DFT results

crystal & symmetry & case & functional & remark & result \\
\hline
orthorhombic Cu$_{2}$Fe$_{3}$Ir$_{3}$ & Cmmm, No. 65 & - & r2SCAN & - & near-Fermi-level density of states (DOS, window half-width ≈ 0.2 eV) 0.702 states/eV per atom; electron spin polarization in an energy window around E$_{F}$ -9.24 %; highest spin magnetic moment among all atomic sites 3.057 Bohr magnetons \\
cubic Rh$_{2}$MnMg & Fm-3m, No. 225 & - & LAK & not the ground state & near-Fermi-level density of states (DOS, window half-width ≈ 0.2 eV) 0.817 states/eV per atom; Fermi-surface average of v$_{F}$ 3.580 10⁵ m/s; electron spin polarization in an energy window around E$_{F}$ 42.78 %; highest spin magnetic moment among all atomic sites 3.975 Bohr magnetons \\
orthorhombic Sc$_{4}$P$_{3}$S & Cmmm, No. 65 & - & HISS & - & near-Fermi-level density of states (DOS, window half-width ≈ 0.2 eV) 0.169 states/eV per atom \\
cubic SnAgZr$_{6}$ & Pm-3, No. 200 & - & OFR2 & - & near-Fermi-level density of states (DOS, window half-width ≈ 0.2 eV) 0.671 states/eV per atom \\
rhombohedral VBiAs$_{2}$ & R3m, No. 160 & - & LDA & - & near-Fermi-level density of states (DOS, window half-width ≈ 0.2 eV) 0.964 states/eV per atom; Fermi-surface average of v$_{F}$ 3.426 10⁵ m/s \\
Sn3SeTe2 & I4/mmm & on the lattice of Ge3SeTe2 & PBEsol & - & near-Fermi-level density of states (DOS, window half-width ≈ 0.2 eV) 0.146 states/eV per atom \\
hexagonal IrTiGe & P-6m2, No. 187 & - & LDA & - & near-Fermi-level density of states (DOS, window half-width ≈ 0.2 eV) 0.616 states/eV per atom; Fermi-surface average of v$_{F}$ 4.561 10⁵ m/s; Hill shear modulus 85.23 GPa; Hill-averaged Young's modulus 226.7 GPa; relative energy vs. the Pnma polymorph -6.82 meV/atom; isotropic Poisson ratio (VRH) 0.330 \\
orthorhombic Ga$_{2}$InPdLa & Imm2, No. 44 & - & BEEF-vdW & - & near-Fermi-level density of states (DOS, window half-width ≈ 0.2 eV) 0.501 states/eV per atom \\
orthorhombic Ge$_{5}$Si$_{4}$C & Imm2, No. 44 & - & WC & - & near-Fermi-level density of states (DOS, window half-width ≈ 0.2 eV) 0.096 states/eV per atom \\
trigonal Ag$_{2}$Hg$_{7}$ & P-31m, No. 162 & - & PBEsol+D3(BJ) & - & near-Fermi-level density of states (DOS, window half-width ≈ 0.2 eV) 0.323 states/eV per atom \\
tetragonal YGe$_{2}$ & I4$_{1}$/amd, No. 141 & +1% isotropic strain within the (001) plane & LDA & - & near-Fermi-level density of states (DOS, window half-width ≈ 0.2 eV) 0.315 states/eV per atom; strain energy 1.996 meV/atom; average in-plane stress (tensile positive) 1.584 GPa \\
cubic InAgAuCo & F-43m, No. 216 & - & r2SCAN & not the ground state & near-Fermi-level density of states (DOS, window half-width ≈ 0.2 eV) 0.362 states/eV per atom; Fermi-surface average of v$_{F}$ 9.676 10⁵ m/s; electron spin polarization in an energy window around E$_{F}$ -27.98 %; highest spin magnetic moment among all atomic sites 1.924 Bohr magnetons \\